Calculated properties

Within ωB97M-V/SMD//B3LYP-D4, the third transition state in the aqueous cleavage of the Si-O bond of Si(C6H5)(OH)2-OSiH3 (a cluster model of a low-k film or a silane's monolayer) by HF with H3O⁺ (3 further explicit waters, etchant at 1 mol/L, its parts already together, associative path; at this point: H transfer) is found to have a Si-O Wiberg bond order (bond to the leaving group) of 0.34, an intrinsic atomic orbital charge on the central Si of 1.83 e and an intrinsic atomic orbital charge on the leaving O of -0.85 e.

Within ωB97M-V/SMD//B3LYP-D4, the SiO$_{2}$ model cluster Si(OH)F$_{2}$-OSiH$_{3}$ at the third transition state of its silicon–oxygen bond cleavage by HF in aqueous medium (no further explicit waters, etchant at 1 mol/L, associative path; at this point: Si-O breaks) is found to have a Si-O Wiberg bond order (bond to the leaving group) of 0.14, an intrinsic atomic orbital charge on the central Si of 2.10 e and an intrinsic atomic orbital charge on the leaving O of -0.86 e.

intermediate II of the aqueous-phase hydrolysis of Si–O in SiF$_{3}$–OSi(OH)$_{3}$ (SiO$_{2}$ cluster) (4 further explicit waters, in pure water, associative path; at this point: adduct) was studied in ωB97M-V/SMD//B3LYP-D4, where its Si-O Wiberg bond order (bond to the leaving group) equals 0.68, its intrinsic atomic orbital charge on the central Si equals 2.01 e and its intrinsic atomic orbital charge on the leaving O equals -1.02 e.

the second transition state in the aqueous cleavage of the Si-O bond of Si(OSiH3)(CH3)2-OSiH3 (a cluster model of a low-k organosilicate) by F⁻ (3 further explicit waters, etchant at 1 mol/L, associative path; at this point: Si-O breaks) was studied in ωB97M-V/SMD//B3LYP-D4, where its Si-O Wiberg bond order (bond to the leaving group) equals 0.18, its intrinsic atomic orbital charge on the central Si equals 1.72 e and its intrinsic atomic orbital charge on the leaving O equals -1.02 e.

the second transition state in the aqueous cleavage of the Si-O bond of Si(NH2)3-OSiH3 (a cluster model of silicon oxynitride) by OH⁻ with N(CH3)4⁺ (3 further explicit waters, etchant at 1 mol/L, its parts already together, associative path; at this point: Si-O breaks) was studied in ωB97M-V/SMD//B3LYP-D4, where its Si-O Wiberg bond order (bond to the leaving group) equals 0.20, its intrinsic atomic orbital charge on the central Si equals 1.75 e and its intrinsic atomic orbital charge on the leaving O equals -1.06 e.

Within ωB97M-V/SMD//B3LYP-D4, the fourth intermediate in the aqueous cleavage of the Si-O bond of SiF3-OAl(OH)2(H2O) (a cluster model of a silicate of Al) by HF (3 further explicit waters, etchant at 1 mol/L, associative path; at this point: adduct) is found to have a Si-O Wiberg bond order (bond to the leaving group) of 0.44, an intrinsic atomic orbital charge on the central Si of 1.97 e and an intrinsic atomic orbital charge on the leaving O of -0.85 e.